DFT results

HSE06-D3(BJ)//r2SCAN+rVV10 with a ωB97M-V cluster correction run on bare α-quartz SiO2(0001) reconstructed into surface Si–O–Si bridges, etch step (*O)3SiF + HF(g) + NH3(g) → (*O)2SiF2 + *OH + NH3(g) (HF breaking the Si-O back bond, with NH3 as the proton's relay; once the site has reacted with 1 HF), simulation cell of 1.44 nm² (remark: not checked against measurements) finished: co-adsorption energy of the two reactant molecules (negative if bound) = -0.90 eV, energy of the separated products relative to the separated reactants = -0.22 eV, reaction energy from separated reactants to adsorbed products = -0.73 eV, desorption energy E_des of the volatile product = 0.51 eV